Calculated properties

compound, symmetry, method, result, experimental value
RbLiBi2Mo4O16, C2/c, r²SCAN shifted to the HSE06 gap+SOC, "refractive index along the b axis at 589 nm 2.28; refractive index at 16° from [001] at a wavelength of 589 nm 2.29; n (λ = 589 nm, E at 19° to a) 2.36", -
VP4O12, No. 15, r²SCAN+U shifted to the HSE06 gap, "refractive index at 37° from [001] at a wavelength of 589 nm 1.74; refractive index along the b axis at 589 nm 1.75; n (λ = 589 nm, E at 10° to a) 2.01", -
BiAuS2, P1, r²SCAN+rVV10 shifted to the HSE06 gap, "n (λ = 589 nm, E at 38° to a) 3.97; principal refractive index at 589 nm (49° from b) 4.03; refractive index at 50° from [001] at a wavelength of 589 nm 4.17", -
PdAgCsBr6, No. 149, r²SCAN+rVV10 shifted to the HSE06 gap, ordinary index n_o at 589 nm (E ⊥ c) 2.24; refractive index for 589 nm light polarised parallel to the c-axis 2.30, -
EuCs3F7, No. 8, r²SCAN shifted to the HSE06 gap, refractive index for 589 nm light polarised parallel to the c-axis 1.46; refractive index along the b axis at 589 nm 1.60; refractive index along a* (λ = 589 nm) 1.65, -
AlBiBa2S5, No. 36, r²SCAN shifted to the HSE06 gap+SOC, refractive index along the a axis at 589 nm 2.83; refractive index along the b axis at 589 nm 2.70; refractive index for 589 nm light polarised parallel to the c-axis 2.69, -
CsAgZrS3, P21/m, r²SCAN+rVV10 shifted to the HSE06 gap, "n (λ = 589 nm, E at 18° to a) 2.48; refractive index along the b axis at 589 nm 2.79; refractive index at 41° from [001] at a wavelength of 589 nm 2.85", -
stillwellite-type barium borophosphate, -, r²SCAN shifted to the HSE06 gap, ordinary index n_o at 589 nm (E ⊥ c) 1.66; refractive index for 589 nm light polarised parallel to the c-axis 1.67, -
Ca4(CN2)N2, Pnma, r²SCAN shifted to the HSE06 gap, refractive index along the a axis at 589 nm 2.32; refractive index along the b axis at 589 nm 2.16; refractive index for 589 nm light polarised parallel to the c-axis 2.27, -
HfNa2Si4O11, No. 15, r²SCAN shifted to the HSE06 gap, "refractive index along the a axis at 589 nm 1.59; n(589 nm, E ⊥ ab) 1.61; refractive index along the b axis at 589 nm 1.61", -
NaOH, Pbcm, r²SCAN shifted to the HSE06 gap, refractive index along the a axis at 589 nm 1.52; refractive index along the b axis at 589 nm 1.51; refractive index for 589 nm light polarised parallel to the c-axis 1.50, "NaOH (orthorhombic, Cmcm): refractive index 1.47 (at 589 nm, middle principal value)"
BiGdBr6, No. 5, r²SCAN+rVV10 shifted to the HSE06 gap, "n(589 nm, E ⊥ ab) 2.03; refractive index along the a axis at 589 nm 2.08; refractive index along the b axis at 589 nm 2.09", -